DFT-r2SCAN gives Cl6 Cs2 Rh1 Tl1 (Fm-3m, no. 225) a modulus of rigidity (Hill average) of 11.14 GPa, a Hill-averaged Young's modulus of 28.88 GPa, a C11 of 52.61 GPa, a C12 of 9.11 GPa and a C44 of 6.87 GPa.
DFT-PBEsol predicts that Li1 Pt1 V1 Zn1 (F-43m, no. 216) (at the lattice parameters of LiNbPtZn) has a modulus of rigidity (Hill average) of 55.73 GPa, a Hill-averaged Young's modulus of 141.7 GPa, a C11 of 139.2 GPa, a C12 of 85.01 GPa, a C44 of 89.95 GPa and a Hill-averaged Poisson ratio of 0.271.